DFT results

tetragonal Ag3IrY4 (110) in P4/mmm, d_slab = 4.9 Å / HSE / density of states within about 0.2 eV of the Fermi energy 0.604 states/eV per atom
tetragonal IrLa2Pt3Si4 in P-4m2, neutral lanthanum on the platinum site (4-fold site), 40-atom simulation cell, with respect to the elemental phases / MACE-MPA-0 (machine-learned potential) / ΔE_f 3.41 eV
TaSn2PtSe8 in P3m1 / DFT-LDA / density of states within about 0.4 eV of the Fermi energy 0.241 states/eV per atom
monoclinic ordered PtSe1.5Te0.5 in P2/m, neutral tellurium vacancy, 24 atoms/cell / SCAN+rVV10 / density of states within about 0.4 eV of the Fermi energy 0.290 states/eV per atom
orthorhombic AlGaS2Se in Cmc21 / HSE06+D3 / calculated electronic band gap 2.42 eV
Y3Cu8Ga in Cm, Ta substituting for Y (next to 12 Cu, 1 Ga and 3 Y), 1 in 9 / r²SCAN / density of states within about 0.4 eV of the Fermi energy 0.538 states/eV per atom
trigonal LiNaS4Ta2 (11-20) in P-3m1, d_slab = 8.3 Å / r²SCAN / ionisation energy 3.75 eV
monoclinic Al8As3PSb4 in Pm, neutral antimony vacancy (site 4 of 4), 32-atom simulation cell, with respect to the elemental phases / SOGGA / ΔE_f 2.64 eV
monoclinic As2Pd7Sb2Zn in C2/m, indium substitutional on zinc, 1-in-4 replacement / r²SCAN / density of states within about 0.4 eV of the Fermi energy 0.409 states/eV per atom
Ba3Ta2O7 in I4/mmm, neutral O vacancy (site 3 of 3), 24-atom cell / HSE / density of states within about 0.4 eV of the Fermi energy 0.285 states/eV per atom
KLi3Ta4O12 in Im-3, Ge substituting for Ta, 1 in 8 / r²SCAN / total spin magnetic moment of the cell 1 μB / largest local spin magnetic moment μ_spin 0.111 μB
tetragonal NbZn3Zr4 in P4/mmm, sodium substitutional on zirconium (next to 4 Nb, 4 Zn and 6 Zr), 25% Na substitution / SOGGA / density of states within about 0.4 eV of the Fermi energy 0.851 states/eV per atom
tetragonal Hf3Si2 in P4/mbm, cadmium substitutional on hafnium (4-fold site), 16.7% Cd substitution / r²SCAN / density of states within about 0.4 eV of the Fermi energy 0.383 states/eV per atom
orthorhombic Au6CuIn4Pd5 in Fmmm / BLYP (remark: doubtful: it includes the strain energy of another functional's geometry) / formation enthalpy -0.15 eV per atom
tetragonal Cu2F2SSeSr2 in P4mm, neutral copper on the selenium site, 32 atoms/cell / GGA-PBEsol (remark: doubtful) / total spin magnetic moment of the cell 1 μB
delta′-Ti2N in I41/amd / BEEF-vdW / density of states within about 0.4 eV of the Fermi energy 0.508 states/eV per atom
ZrTi3S4Se4 in Cm / r2SCAN+D3(BJ)-ATM (remark: doubtful: it includes the strain energy of another functional's geometry) / formation enthalpy -1.50 eV per atom
SrZn4Si3 in P4/mmm, Zr substituting for Sr, 1 in 4 / r²SCAN / substitution energy 2.25 eV
monoclinic zirconium trisulphide in P21/m, indium substitutional on zirconium, 1-in-8 replacement / PET-OMat-S+D3(BJ) (machine-learned potential) / substitution energy 5.09 eV
tetragonal CoTi2 in I4/mcm, neutral titanium on the cobalt site, Co-rich case, periodic cell with 24 atoms / MS-PBEl (remark: doubtful: it includes the strain energy of another functional's geometry) / ΔE_f 2.68 eV
Cs2SnBr4I2 in I4/mmm, (100) surface, 7.9 Å film / HSE / E_vac − E_CBM 4.67 eV
AgCu4Al3 in P3m1, (11-20) surface, 5.5 Å film / r²SCAN / calculated electronic band gap 0.00 eV
SrCuSb in P63/mmc, (11-20) surface, 6.7 Å film / optPBE-vdW / ionisation energy 4.02 eV
orthorhombic Al6Nb2Rh3W in Cmmm / GGA-PBEsol / polycrystalline P-wave velocity 6.058 km s⁻¹ / polycrystalline transverse sound velocity 3.195 km s⁻¹ / Debye characteristic temperature from elastic data 435.9 K